[PBEsol] α-Ti (P63/mmc), Ge on Ti's site next to a vacancy of Ti, in the lowest form on its migration path: local moment on the solute = 0.0 μB, change in the total moment from the defect = 0.0 μB
[PBEsol] alpha-Fe, substitutional copper dopant (Cu_Fe): local moment on the solute = 0.1 μB, change in the total moment from the defect = -2.5 μB
[RPBE] hcp Co (#194), substitutional tantalum dopant (Ta_Co): local moment on the solute = -0.5 μB, change in the total moment from the defect = -5.0 μB